Computed values

Task: estimate the r²SCAN+rVV10 result for LaOI2 (space group C2/m).
Answer: V/N 30.4 Å3/atom